Computed values

Within r²SCAN, the Co_Ni substitutional defect at the coincidence interface between NiAl(110) and O-terminated SiO2(0001) (α-quartz) (preferred site, area per solute 1.74 nm², surface cell ratio 15:8, relative rotation 30°, residual SiO2 strain 2.9% / 0.8%) (remark: an idealized interface, with no sites tried inside the SiO2; the partner has distorted) is found to have a shortest Co-O distance from the solute of 2.21 Å, a shortest Co-Ni distance from the solute of 2.39 Å, a shortest Co-Al distance from the solute of 2.40 Å, a Bader charge of the Co solute of -0.84 e, a Hirshfeld magnetic moment of the Co solute of 1.50 μB and a Voronoi volume of the Co solute of 13.7 Å³.